Computed values

HSE12 run on Mg2Zn2HfSnO8 [C2/m, #12] finished: theoretical band gap = 4.93 eV
HSE06 run on CaMg3Se4 [Cm, #8], uniaxial [010] strain of -3.6%, laterally clamped finished: theoretical band gap = 3.58 eV
HSE06+D3 run on 3R-WS2, +3.6% shear deformation between [11-20] and [1-100] finished: theoretical band gap = 1.70 eV [observed: unstrained WS2 (3R, R3m): optical gap 2.07 eV]
HSE06 run on Mg2Al3GaO8 [Cm, #8] finished: theoretical band gap = 6.32 eV
HSE06+D3(BJ) run on PtVTe3S [P3m1, #156] finished: theoretical band gap = 0.00 eV
GW (G₀W₀@r2SCAN) run on KRbLaYTe3S [Pm, #6] finished: theoretical band gap = 2.64 eV
LDA run on SrPt2Al [R-3m] finished: theoretical band gap = 0.00 eV
PBE0 run on pyrite-type SiN2 finished: theoretical band gap = 7.50 eV
rSCAN run on TaAgAl2 [P4/mmm, #123] finished: theoretical band gap = 0.00 eV
HSE06 run on MgCd3S2Se2 [R3m, #160], under biaxial strain of -1% in the (0001) plane finished: theoretical band gap = 0.88 eV
HSE06 run on RbAg2CuS2 [I4/mmm] finished: theoretical band gap = 1.34 eV
PBEsol run on Ti2HfC [P63/mmc, #194], lattice parameters set to Ti2AlC values finished: theoretical band gap = 0.00 eV
GW (G₀W₀@r2SCAN) run on CuBC4N4 [P-43m, #215], under biaxial strain of -0.8% in the (001) plane finished: theoretical band gap = 5.15 eV
r2SCAN+SOC run on LaInO3 [P63/mmc, #194], -1% [11-20] uniaxial strain finished: theoretical band gap = 2.71 eV
HSE06 run on ScInN2 [R3m, #160], under biaxial strain of -1.5% in the (0001) plane finished: theoretical band gap = 2.27 eV
PBE0 run on YGaN2 [P3m1] finished: theoretical band gap = 2.71 eV